DFT results

orthorhombic Ta$_{2}$NbW$_{3}$ (Cmmm, #65), neutral Ta antisite on the Nb site, 36-atom cell
functional: r²SCAN
average outward displacement of the defect's nearest neighbors: 0.003 Å
maximum atomic displacement in the host lattice: 0.008 Å

cubic Pd$_{6}$BiO$_{8}$ (Fm$\bar{3}$m, #225), neutral O vacancy, 30-atom cell
functional: r²SCAN
average outward displacement of the defect's nearest neighbors: -0.193 Å
maximum atomic displacement in the host lattice: 0.232 Å

orthorhombic TiNiCu$_{4}$Al$_{2}$ (Pmmm, #47), neutral Ni antisite on the Al site (next to 2 Al, 8 Cu and 2 Ti), 32-atom cell
functional: r²SCAN
average outward displacement of the defect's nearest neighbors: -0.039 Å
maximum atomic displacement in the host lattice: 0.118 Å

tetragonal Sc$_{4}$ZrCu$_{5}$ (P4/mmm, #123), neutral Zr vacancy, 40-atom cell
functional: r²SCAN
average outward displacement of the defect's nearest neighbors: -0.349 Å
maximum atomic displacement in the host lattice: 0.350 Å

triclinic LaRhAl$_{11}$ (P$\bar{1}$, #2), neutral Al vacancy (next to 12 Al, 1 La and 1 Rh), 26-atom cell
functional: r²SCAN
average outward displacement of the defect's nearest neighbors: -0.019 Å
maximum atomic displacement in the host lattice: 0.174 Å

trigonal CaH$_{2}$CdO$_{2}$Cl$_{2}$ (P3m1, #156), neutral Ca antisite on the Cd site, 32-atom cell
functional: HSE
average outward displacement of the defect's nearest neighbors: 0.113 Å
maximum atomic displacement in the host lattice: 0.260 Å

V16SiC4 (C2/m), neutral V vacancy (site 3 of 6), 42-atom cell
functional: r²SCAN
remark: doubtful: a label or description may not fit the structure that was computed
average outward displacement of the defect's nearest neighbors: 0.108 Å

tetragonal Au$_{9}$CuIn$_{2}$ (P4/mmm, #123), neutral In vacancy, 24-atom cell
functional: r²SCAN
average outward displacement of the defect's nearest neighbors: -0.057 Å
maximum atomic displacement in the host lattice: 0.094 Å